With r2SCAN, we obtain for Ba3PdAu (C2/m) a density of states at the Fermi level of 0.64 per eV per atom.
With r2SCAN, we obtain for BaMg5Au3 (Cmcm) a density of states at the Fermi level of 0.53 per eV per atom.
With r2SCAN, we obtain for TiMnNi2Pt2Al2 (P-4m2) a density of states at the Fermi level of 0.59 per eV per atom.
Calculations on Pt5Al3 (Pbam) with r2SCAN yield a density of states at the Fermi level of 0.29 per eV per atom.
With r2SCAN, we obtain for Ni2In-type YbH2 a density of states at the Fermi level of 0.13 per eV per atom.
With r2SCAN, we obtain for Zr4IrCu (P4/mmm) a density of states at the Fermi level of 0.62 per eV per atom.
With r2SCAN, we obtain for Mg5AgAu3 (P6_3/mcm) a density of states at the Fermi level of 0.26 per eV per atom.
With r2SCAN, we obtain for Y5Rh2Bi (I4/mcm) a density of states at the Fermi level of 0.80 per eV per atom.
Calculations on YbCmO4 (R-3m) with r2SCAN yield a density of states at the Fermi level of 0.69 per eV per atom.
With r2SCAN, we obtain for Ba4Mg3 (I4/mmm) a density of states at the Fermi level of 0.84 per eV per atom.
With r2SCAN, we obtain for Nb3Ni4As4 (Pm) a density of states at the Fermi level of 0.57 per eV per atom.
With r2SCAN, we obtain for BaMg6Al3 (P2_1/c) a density of states at the Fermi level of 0.44 per eV per atom.